First-principles data

PBEsol+DMFT predicts that NiSi [Pmmn] has a maximum PM-phase persistent d-shell moment of 0.000 Bohr magnetons, a largest unscreened (instantaneous) d-shell local moment of 0.968 Bohr magnetons and a quasiparticle mass enhancement factor m*/m_b of 1.112.
PBEsol+DMFT gives ZrTi4VN6 [R3] a maximum PM-phase persistent d-shell moment of 0.399 Bohr magnetons, a largest unscreened (instantaneous) d-shell local moment of 1.778 Bohr magnetons and a quasiparticle mass enhancement factor m*/m_b of 1.300.
PBEsol+DMFT gives ordered W0.5Mo0.5Pt [I4/mmm] a maximum PM-phase persistent d-shell moment of 0.114 Bohr magnetons, a largest unscreened (instantaneous) d-shell local moment of 1.744 Bohr magnetons and a quasiparticle mass enhancement factor m*/m_b of 1.051.
PBEsol+DMFT gives Hf2NbRh6Zn3 [Immm] (uniaxially strained by -2.25% along [010], zero transverse strain) a maximum PM-phase persistent d-shell moment of 0.070 Bohr magnetons, a largest unscreened (instantaneous) d-shell local moment of 1.677 Bohr magnetons and a quasiparticle mass enhancement factor m*/m_b of 1.085.
PBEsol+DMFT predicts that NbRu2Al [Fm-3m] (uniaxially strained by +1.6% along [001], zero transverse strain) has a maximum PM-phase persistent d-shell moment of 0.045 Bohr magnetons and a largest unscreened (instantaneous) d-shell local moment of 1.650 Bohr magnetons.
PBEsol+DMFT gives V2W3C2N3 [P-6m2] a maximum PM-phase persistent d-shell moment of 0.076 Bohr magnetons, a largest unscreened (instantaneous) d-shell local moment of 1.714 Bohr magnetons and a quasiparticle mass enhancement factor m*/m_b of 1.077.
PBEsol+DMFT predicts that Fe2AlGe [P4/mmm] has a maximum PM-phase persistent d-shell moment of 0.251 Bohr magnetons, a largest unscreened (instantaneous) d-shell local moment of 1.638 Bohr magnetons and a quasiparticle mass enhancement factor m*/m_b of 1.432.
PBEsol+DMFT gives Ir2CoAl3 [P-3m1] a maximum PM-phase persistent d-shell moment of 0.313 Bohr magnetons, a largest unscreened (instantaneous) d-shell local moment of 1.379 Bohr magnetons and a quasiparticle mass enhancement factor m*/m_b of 1.366.
PBEsol+DMFT predicts that SrNiSnGe2 [I4mm] has a maximum PM-phase persistent d-shell moment of 0.040 Bohr magnetons, a largest unscreened (instantaneous) d-shell local moment of 0.967 Bohr magnetons and a quasiparticle mass enhancement factor m*/m_b of 1.088.
PBEsol+DMFT predicts that NiPt5Fe2 [I4/mmm] ((001) biaxial strain, ε_∥ = -3.6%, ε_⊥ = 0) has a maximum PM-phase persistent d-shell moment of 2.702 Bohr magnetons and a largest unscreened (instantaneous) d-shell local moment of 2.890 Bohr magnetons.
PBEsol+DMFT predicts that A15 Mo3Ir has a maximum PM-phase persistent d-shell moment of 0.141 Bohr magnetons, a largest unscreened (instantaneous) d-shell local moment of 1.768 Bohr magnetons and a quasiparticle mass enhancement factor m*/m_b of 1.109.
PBEsol+DMFT predicts that MoOBr4 [P1] has a maximum PM-phase persistent d-shell moment of 0.000 Bohr magnetons and a largest unscreened (instantaneous) d-shell local moment of 1.687 Bohr magnetons.
PBEsol+DMFT gives NbIrSn [F-43m] a maximum PM-phase persistent d-shell moment of 0.000 Bohr magnetons and a largest unscreened (instantaneous) d-shell local moment of 1.710 Bohr magnetons.
PBEsol+DMFT gives MgSc3Fe2 [P4/mmm] a maximum PM-phase persistent d-shell moment of 0.429 Bohr magnetons, a largest unscreened (instantaneous) d-shell local moment of 1.727 Bohr magnetons and a quasiparticle mass enhancement factor m*/m_b of 1.356.
PBEsol+DMFT predicts that Ta5Pd2 [I4/mmm] ((001) biaxial strain, ε = +0.8%) has a maximum PM-phase persistent d-shell moment of 0.014 Bohr magnetons, a largest unscreened (instantaneous) d-shell local moment of 0.802 Bohr magnetons and a quasiparticle mass enhancement factor m*/m_b of 1.004.
PBEsol+DMFT gives TiAu2 [I4/mmm] ((100) biaxial strain, ε = -2.4%) a maximum PM-phase persistent d-shell moment of 0.383 Bohr magnetons, a largest unscreened (instantaneous) d-shell local moment of 1.682 Bohr magnetons and a quasiparticle mass enhancement factor m*/m_b of 1.456.
PBEsol+DMFT gives La2Ni2Sn [Immm] (on the lattice of La2Pd2Sn) a maximum PM-phase persistent d-shell moment of 0.109 Bohr magnetons, a largest unscreened (instantaneous) d-shell local moment of 1.007 Bohr magnetons and a quasiparticle mass enhancement factor m*/m_b of 1.282.
PBEsol+DMFT predicts that LuNiAs [P63/mmc] has a maximum PM-phase persistent d-shell moment of 0.017 Bohr magnetons, a largest unscreened (instantaneous) d-shell local moment of 0.959 Bohr magnetons and a quasiparticle mass enhancement factor m*/m_b of 1.063.
PBEsol+DMFT gives FeTaTe3 [P21/m] a maximum PM-phase persistent d-shell moment of 2.099 Bohr magnetons and a largest unscreened (instantaneous) d-shell local moment of 2.461 Bohr magnetons.
PBEsol+DMFT gives V6CN5 [Amm2] (constrained to the Ta6CN5 lattice) a maximum PM-phase persistent d-shell moment of 0.125 Bohr magnetons, a largest unscreened (instantaneous) d-shell local moment of 1.770 Bohr magnetons and a quasiparticle mass enhancement factor m*/m_b of 1.349.
PBEsol+DMFT gives BaCrNiAs2 [I-4m2] (+2.4% biaxial strain in the (100) plane) a maximum PM-phase persistent d-shell moment of 2.435 Bohr magnetons and a largest unscreened (instantaneous) d-shell local moment of 3.069 Bohr magnetons.
PBEsol+DMFT gives Y2Pd2PBiO2 [P4mm] a maximum PM-phase persistent d-shell moment of 0.048 Bohr magnetons, a largest unscreened (instantaneous) d-shell local moment of 0.773 Bohr magnetons and a quasiparticle mass enhancement factor m*/m_b of 1.030.
PBEsol+DMFT gives Mo2Co2PtNi [P4/mmm] a maximum PM-phase persistent d-shell moment of 0.310 Bohr magnetons, a largest unscreened (instantaneous) d-shell local moment of 1.778 Bohr magnetons and a quasiparticle mass enhancement factor m*/m_b of 1.394.
PBEsol+DMFT predicts that WCo2 [Immm] has a maximum PM-phase persistent d-shell moment of 0.302 Bohr magnetons, a largest unscreened (instantaneous) d-shell local moment of 1.476 Bohr magnetons and a quasiparticle mass enhancement factor m*/m_b of 1.525.